Simulation summary

Measurements on BiFeO3 (perovskite) find a saturation moment per atom of 0.01 μB (in a saturating field, 5 K, weak ferromagnetism of canted antiferromagnet, epitaxial film, SQUID magnetometry). According to r2SCAN+U, BiFeO3 (bismuth ferrite) [Pcca, #54] has a total magnetic moment per atom of 0.0 Bohr magnetons per atom.

At the r2SCAN+rVV10 level, Sr3MgCdSb2Te2 [P2/m] shows a shear modulus of 25 GPa and a Young's modulus E of 62 GPa.

According to hybrid DFT (HSE06), LuZnBe(PO4)F4 [I-4m2, #119] has a computed Eg of 6.4 eV.

At the the study of adsorption in the RPA (on RPBE's orbitals and structures) level, the (0001) facet of Ga2Ti4N3 [R-3m, #166] (sites: 2) shows a RPA energy of CO bound to a single surface atom minus that at its lowest-energy other site of -0.01 eV.

At the the study of doping limits (r2SCAN, against HSE06's band edges) level, NdZnSbO [P4/nmm, #129] shows a p-type dopability limit above the valence band edge of -0.98 eV and an n-type doping limit (E_CBM − EF) of 0.32 eV.

At the DFT (r2SCAN) level, CsIr2O4 [P21/m, #11] shows an average volume per atom of 17 Å³ per atom.

At the RPBE level, Cu4Pd12S7 [I-43m] (remark: −0.05 eV on another face) shows an E_ads(H) from RPBE of -0.35 eV.

According to DFT (r2SCAN), TiPtB [P-3m1, #164] has a compression modulus of 216 GPa.